Simulation summary

formula & space group & system & functional & remark & result \\
\hline
(010) Au$_{3}$MgZn$_{4}$ surface & C2/m, #12 & film 9.1 angstroms in thickness & hybrid DFT (HSE06) & doubtful: it includes the strain energy of another functional's geometry & specific surface energy 1.1 J m-2 \\
(100) CuIr$_{3}$Zn$_{4}$ surface & I4/mmm, #139 & film 8.4 angstroms in thickness & DFT-PBEsol & - & work function φ 4.8 eV \\
Ba$_{2}$PSb$_{2}$Sc$_{2}$ & I4/mmm, #139 & Sc$_{Sb}^{0}$, 35-atom simulation cell, with respect to the elemental phases & DFT-PBEsol & - & defect formation enthalpy ΔH$_{f}$ 4.0 eV \\
BrCs$_{2}$F$_{2}$I$_{3}$Ru & Fmm2, #42 & - & optB88-vdW & - & net magnetic moment μ 0.2 μ_B/atom \\
Mo$_{2}$S$_{5}$SeTi & Cm, #8 & ultrathin sheet, 1 ML & r2SCAN+D3(BJ) & doubtful & VBM depth below vacuum 6.1 eV \\
CuGa$_{2}$LaZn & I$\bar{4}$m2, #119 & - & PET-MAD-S 1.6 (machine-learned potential) & - & lowest zone-center optical phonon frequency (negative if imaginary) 41.16 cm⁻¹ \\
Ge$_{2}$SSnTe$_{2}$ & Pm, #6 & P$_{S}$ (next to 4 Ge and 2 Sn), 1 out of 4 & DFT (r2SCAN) & - & unit cell dimension a 7.300 Å; b lattice parameter 4.073 Å; c lattice constant 11.00 Å; average distance from the dopant site to its 6 nearest neighbors 2.794 Å; atomic volume change ΔΩ/Ω$_{0}$ -4.659 % \\
(10$\bar{1}$0) As$_{2}$CuZr$_{6}$ surface & P$\bar{6}$2m, #189 & film 19.2 angstroms in thickness & DFT (LDA) & doubtful: it includes the strain energy of another functional's geometry & specific surface energy 1.9 J m-2 \\
Ir$_{4}$VW$_{3}$ & Imm2, #44 & - & DFT (r2SCAN) & - & mean nearest-neighbour (NN) distance of tungsten for a coordination number of 11 2.722 Å \\
InIrO$_{4}$ & I4$_{1}$md, #109 & - & DFT (r2SCAN) & - & V/N 12 Å^3/atom \\
BaCuSb & P6$_{3}$/mmc, #194 & Sn$_{Sb}$, 1 out of 8 & r2SCAN+rVV10 & - & computed electronic gap between occupied and empty levels 0.000 eV \\
KLuO$_{8}$W$_{2}$ & C2/c, #15 & Hf$_{Lu}$, 1 out of 4 & DFT (r2SCAN) & - & unit cell dimension a 10.63 Å; b lattice parameter 10.24 Å; c lattice constant 7.348 Å; average distance from the dopant site to its 6 nearest neighbors 2.130 Å; atomic volume change ΔΩ/Ω$_{0}$ -1.769 % \\